Simulation summary

VPt<sub>2</sub>Si<sub>3</sub> (Pmc2<sub>1</sub>), +2.4% biaxial strain in the (001) plane, other dimensions held
functional: GGA-PBEsol
mean density of states in a window of roughly ±0.4 eV centred on E<sub>F</sub>: 0.387 states/eV per atom
energy relative to the unstrained structure: 20.72 meV per atom
average of the two in-plane principal stresses (tension taken as positive): 9.371 GPa

MgCoO<sub>2</sub> (R-3m)
functional: GGA-PBE
computed energy band gap: 0.0 eV

WMoSe4 (Pmmn), -1.5% uniaxial strain along [001]
functional: PBE+D3(BJ)
energy relative to the unstrained structure: 2.633 meV per atom
uniaxial stress σ (positive in tension): -2.873 GPa

Ag6GaBi (Pmm2), -1.5% biaxial strain in the (001) plane
functional: GGA-PBEsol
remark: doubtful
energy relative to the unstrained structure: 3.012 meV per atom

Ga<sub>2</sub>InSbAs<sub>2</sub> (P3m1)
functional: vdW-DF-C09
remark: without LO-TO splitting
top zone-centre optical mode: 244 cm^-1

ordered In<sub>0.5</sub>Ga<sub>0.5</sub>As<sub>0.5</sub>Sb<sub>0.5</sub> (I-4m2)
functional: r²SCAN
ΔE vs. Pmm2 order: 3.691 meV per atom

TiSi (titanium monosilicide) (Cmmm), -0.8% biaxial strain in the (010) plane
functional: GGA-PBEsol
lattice parameter a: 3.602 angstrom
b lattice parameter: 4.152 angstrom
lattice parameter c: 3.755 angstrom
crystallographic density D<sub>x</sub>: 4.492 g cm⁻³
mean NN distance: 2.602 angstrom
minimum first-shell coordination distance d<sub>min</sub> of Si: 2.602 angstrom
measured: unstrained TiSi (orthorhombic, Pnma): density 4.34 g/cm³ (printed as specific gravity)

Cs2AuBiBr6 (P4/mmm)
functional: WC
elastic stiffness c44: 4.69 GPa